Simulation summary

* HfZrO4 (Pc), W on Hf's site next to interstitial H, polar orthorhombic phase, Hf and Zr in alternate (001) planes, charge 0, spin 1/2, about C1 symmetry, nucleus: Zr with 7 O at 2.04 to 2.26 Å, 3.49 Å from the atom with the most spin: r2SCAN on HSE06 geometries site spin magnetisation (Voronoi-cell integration) 0.004 electrons
* second transition state in the aqueous cleavage of the Si-C bond of Si(OH)F2-CH3 (a cluster model of a low-k organosilicate) by HF with H3O⁺, 3 further explicit waters, etchant at 1 mol/L, its parts already together, associative path; at this point: Si-O forms, Si-C breaks and H transfer: B3LYP-D4/C-PCM Si–C(leaving group) distance 2.022 Å, imaginary frequency magnitude 1132 cm-1, Si-O distance (forming bond) 3.079 Å, angle between the forming bond and the leaving-group bond 58 degrees
* initially bare Au(100), after adsorbing 5.9 H per nm², 1.34 nm² cell: r2SCAN+rVV10 number of cleaved back bonds in the supercell 0
* AlN(10-10), with one NH2 on each top Al and one H on each top N, after adsorbing 8.6 HCl per nm², 0.93 nm² cell: r2SCAN+rVV10 (remark: a rebuilt layer, which a real surface needn't reach) CBM of the slab's upper half vs. vacuum -1.71 eV
* the Σ9 (221) twin boundary in B20 CoSi: r2SCAN + Landauer transport (remark: this method missed its lab check on pure metals' clean boundaries; sensitive to the cell, as the crystal has few channels; may not be converged) RA of the spin-up channel alone 60.8 fΩ m², specific resistance for spin-down electrons 129 fΩ m²
* reactant complex (RC) for the insertion reaction Al(CH$_{3}$)$_{2}$Cl + GeH$_{2}$ → Al(GeH$_{2}$Cl)(CH$_{3}$)$_{2}$ in the gas phase, singlet: PBE0-D3(BJ)//ωB97X-D3(BJ) (remark: not checked against measurements) ΔH_298 with respect to the isolated reactants -121.5 kJ/mol
* amorphous Ga-Zn oxide (Ga:Zn = 1:5), Zn atom (bonded to 4 O; 3.56 Å from the defect) at an O vacancy holding one H (charge -1; as H on metal; the missing O was bonded to 1 Ga and 3 Zn; nearest metals Ga at 1.6 Å, Zn at 1.7 Å, Zn at 2.1 Å, Zn at 2.2 Å and Zn at 3.0 Å): DFT-r2SCAN (remark: not checked against measurements; a learned potential made the glass; it may ionize in a larger cell; metals trap two of the electrons, and in HSE06 such forms are almost never as stable as charge +1; without the cell's charged background, about 0.2 eV higher per unit of positive charge; with the core hole its sign may differ) initial-state Zn 1s core-level binding energy shift relative to the Zn average in the defect-free film -0.06 eV, change in the atom's initial-state Zn 1s binding energy on introducing the defect -0.18 eV
* C vacancy near the SiO$_{2}$/SiC (4H) interface on the polar faces, structure model 3, 0.7 Å into the 4H-SiC from interface 2, the C face, (000-1), of 4H-SiC against SiO2, at a site bonded to 4 Si: HISS (remark: one site in one model; the defect moves or rebonds away from this site; includes a wider rearrangement of the stack; not converged with the cell's size; the same calculation in HSE06 missed its lab check) effective correlation energy U_eff at charge state +1 -3.65 eV
* amorphous In-Ga-Zn oxide (In:Ga:Zn = 5:1:6), O atom (bonded to 1 In, 1 Ga and 2 Zn; 3.52 Å from the defect) at an O vacancy holding two H (charge +2; as one H on metal and a hydroxyl; the missing O was bonded to 4 Zn; nearest metals Zn at 1.9 Å, Zn at 1.9 Å, Zn at 2.0 Å, Zn at 2.0 Å and Ga at 3.6 Å): DFT-r2SCAN (remark: not checked against measurements; a learned potential made the glass; without the cell's charged background, about 0.2 eV higher per unit of positive charge; with the core hole its sign may differ) initial-state O 1s core-level binding energy shift relative to the O average in the defect-free film 0.24 eV, change in the atom's initial-state O 1s binding energy on introducing the defect 0.23 eV
* isolated silver adatom on the (0001) surface of ruthenium subjected to 3% tensile biaxial strain: transition-state theory on r2SCAN+rVV10 (remark: not checked against measurements) single-path hopping rate in the most favorable direction at 25 °C 5.6e+10 s⁻¹
* the aqueous cleavage of the Si-N bond of Si(NH2)3-NH2 (a cluster model of silicon nitride) by water, 1 further explicit water, in pure water, associative path: r2SCAN-D4/SMD//B3LYP-D4 (remark: this method missed its lab check; the change with temperature is unreliable; ωB97M-V's Si-N barriers are far below those from measured etch rates) log10 of the Eyring rate constant per bond (s⁻¹) in pure water at 80 °C 0.5, log10 of the Eyring rate constant per bond (s⁻¹) in pure water at 160 °C 1.4
* Mg at the Ru/TiN coincidence phase boundary, (0001) plane of Ru against the Ti-terminated (111) plane of TiN, one solute atom per 1.01 nm², matched at 16:13 surface cells, rotated by 13.9°, TiN strained by 0.3% and 0.3%: RPBE (remark: not checked against measurements; an idealized interface, with no sites tried inside the TiN) solute segregation energy to the lowest-energy site from a substitutional site in bulk Ru (negative if bound) -0.30 eV